[r2SCAN on HSE06 geometries] h-boron nitride, vacancy–nitrogen defect pair (V_{B}–N_{B}), at the measured lattice, charge 0, spin 1/2, about Cs symmetry, nucleus: B with 3 N at 1.39 to 1.47 Å, 1.39 Å from the atom with the most spin (remark: in a test radical the isotropic part was over 25% off the all-electron value): isotropic hyperfine parameter a for ¹¹B = -12.9 MHz, axial part b of the boron-11 hyperfine tensor (where A∥ = a + 2b) = 3.60 MHz